First-principles data

fluorinated monoclinic ZrO2(-111), with 18.0 F per nm², reaction Zr(tfac)2* + 2 F* → Zr vacancy + ZrF2(tfac)2(g) (tfac = trifluoroacetylacetonate) at a top Zr atom (originally bonded to 6 F; already out on the surface, 6.4 Å from its lattice site), in a rebuilt form of the surface, 1.33 nm² cell by r²SCAN+rVV10 (remark: not checked against measurements; crowded by its periodic images; the surface has many rebuilt forms, and lower ones may exist; the surface is metastable, as it has a lower form) → desorption energy of the etch product 3.68 eV
LaCl₃(101̄0), reaction La(SCH3)3* → La vacancy + La(SCH3)3(g) at a top La atom (originally bonded to 8 Cl), 1.96 nm² slab cell by rev-vdW-DF2//r²SCAN+rVV10 (remark: not checked against measurements) → desorption energy of the etch product 5.76 eV
anatase TiO₂(101) fluorinated to 10.3 F per nm², reaction TiH2* + 2 F* → Ti vacancy + TiH2F2(g) at a top Ti atom (originally bonded to 4 O and 2 F), 1.16 nm² slab cell by RPBE//r²SCAN+rVV10 (remark: not checked against measurements; a state may be metastable) → desorption energy of the etch product 2.17 eV
GaF3(01-12) at its sixfold site, reaction Ga(C2H5)2* + F* → Ga vacancy + GaF(C2H5)2(g) at a top Ga atom (originally bonded to 6 F), 2.01 nm² cell by RPBE//r²SCAN+rVV10 (remark: not checked against measurements; a state may be metastable) → desorption energy of the etch product 1.37 eV
MnCl₂(101̄4), reaction MnI* + Cl* → Mn vacancy + MnClI(g) at a top Mn atom (originally bonded to 5 Cl), 1.58 nm² slab cell by RPBE//r²SCAN+rVV10 (remark: not checked against measurements) → desorption energy of the etch product 0.93 eV
alpha-AlF₃ (011̄2), 6-fold coordinated site, reaction Al(NH3)* + 3 F* → Al vacancy + AlF3(NH3)(g) at a top Al atom (originally bonded to 6 F), 1.92 nm² slab cell by HSE06-D3(BJ)//r²SCAN+rVV10 (remark: not checked against measurements; a state may be metastable) → desorption energy of the etch product 5.27 eV
adsorbate-free Y₂O₃(111) (bixbyite), reaction YCl3(CO)* + 3 H* (on O) → Y vacancy holding 3 H + YCl3(CO)(g) at a top Y atom (originally bonded to 5 O), 1.94 nm² slab cell by ωB97M-V//r²SCAN+rVV10 (remark: not checked against measurements; a state may be metastable) → desorption energy of the etch product 7.31 eV
HfF₄(100) with one added HfF₄ unit, reaction HfBr4* → HfBr4(g) at the added Hf atom (originally bonded to 6 F), 1.52 nm² slab cell by ωB97M-V//r²SCAN+rVV10 (remark: not checked against measurements; a state may be metastable) → desorption energy of the etch product 1.59 eV